| Compound | Symmetry | System | Method | Remark | Result |
|---|---|---|---|---|---|
| β-Si3N4 | P63/m | interstitial Si, net spin 0 μB at charge -2 and 1 μB at charge -3 | HISS | such values missed their lab check | E(q = -2, Req of q = -3) − E(q = -2, Req of q = -2) 1.45 eV; E(q = -3, Req of q = -2) − E(q = -3, Req of q = -3) 2.04 eV |
| gas-phase dissociation GaMe2(CF3)⁺ → GaMe2⁺ + CF3 | - | - | ωB97M-V//ωB97X-D3(BJ) | not checked against measurements | dissociation energy D_0 0.21 eV |
| N2(a) → 2 N(a) over Mo(110) predosed with Si to 16.9 atoms/nm² | - | periodic surface cell of 1.12 square nanometres | optB88-vdW//rev-vdW-DF2 | the same calculation in rev-vdW-DF2 missed its lab check on clean surfaces' barriers; the barrier may be too high, as the path starts above the reactants' lowest state; a lower path, on which other bonds change too, may exist; it binds differently on the clean surface | transition-state destabilization relative to the clean surface, both energies referenced to the gas (positive = less stable) 2.14 eV |
| single Cu atom on freestanding 1H-phase MoTe2 monolayer with two Te vacancies on opposite faces at nearest sites | - | at its adsorption site | r²SCAN+rVV10 | this method missed its lab check | out-of-plane distance from the center plane of the sheet 1.94 angstrom |